First-principles data

[DFT-PBEsol] TaMn4Au (F-43m): theoretical density = 13.22 g/cc, mean distance to the closest neighbouring atom = 2.474 Å, lattice constant a = 6.696 Å, Mn-site bond length averaged over the 6 nearest neighbours = 2.368 Å
[DFT-r2SCAN] PbBiSbB2O7 (R3): calculated min. direct gap = 3.062 eV
[SG4] zinc indium tin arsenide (ZnIn₂SnAs₄) (I4̄2m, No. 121): Hill shear modulus = 27.64 GPa, Young's modulus E in the Hill approximation = 71.73 GPa, C11 = 82.33 GPa, C12 = 46.99 GPa, C13 = 47.04 GPa, C33 = 84.35 GPa
[r²SCANh] In₃AlNAs₃ (P3m1, No. 156), (0001) biaxial strain, ε∥ = +2.4%, ε⊥ = 0: calculated E_gap = 0.22 eV
[DFT-PBEsol] titanium scandium nitride (Ti₂ScN) (R3̄m, No. 166) (remark: without LO-TO splitting): highest phonon wavenumber at q = 0 (without LO–TO splitting) = 567 cm-1
[DFT-HSE06] UAu₄Al intermetallic (F4̄3m, No. 216): net magnetic moment μ = 0.50 μ_B/atom
[DFT-PBEsol] scandium yttrium nitride (Sc₃YN₂) (P6₃/mmc, No. 194), -2.4% (0001) biaxial strain: calculated E_gap = 0.00 eV
[revTPSS] Ti₃Sn intermetallic (Cmcm, No. 63): atomic volume = 17.4 Å³/atom
[DFT-PBEsol] Fe₃Ni₂ intermetallic (P4/mmm, No. 123), ε_[100] = +1.6%, uniaxial: D(E) averaged from about 0.2 eV below to about 0.2 eV above EF = 0.717 states/eV per atom, spin polarization near the Fermi level = -16.61 %, max. atomic spin moment ms = 2.556 μ_B, strain energy Es = 2.849 meV atom⁻¹, σ (uniaxial, tension positive) = 4.500 GPa; vs measured: unstrained Fe0.6Ni0.4 (alloy, Fm-3m): ordered moment = 2.44 μB (polycrystal, for Fe, 298 K, disordered, neutron scattering)
[DFT-r2SCAN] Sc2Al3BN6 (R3), +3% biaxial strain in the (0001) plane: atomic volume = 10.9 Å³/atom
[HSE06+D3] iron oxide (FeO₄) (I4̄2m, No. 121), in the unit cell of RuO₄ (remark: doubtful: two programs disagree under rev-vdW-DF2): calculated E_gap = 2.10 eV
[DFT-PBEsol] InGa3Al4N2As6 (Cm) (remark: doubtful: the gap is so narrow that the bands may be crossed or inverted): calculated min. direct gap = 0.119 eV